Compound & System & Method & Remark & ε_vert(0→-1) − E_VBM(a-Si₃N₄) [eV] & Franck-Condon shift in the final state of the 0 → -1 charge transition [eV] & ε_vert(-1→0) − E_VBM(a-Si₃N₄) [eV] & Franck-Condon shift in the final state of the -1 → 0 charge transition [eV] & ΔQ (0/-1) [amu^½ Å] \\
\hline
N replacing O near the interface of a SiO₂ overlayer on Si₃N₄ & 0.3 Å into the amorphous Si3N4 from interface 2, at a site bonded to 2 Si & HSE & one site in one model; this method missed its lab check & 2.61 & 1.14 & 0.41 & 1.06 & 1.6 \\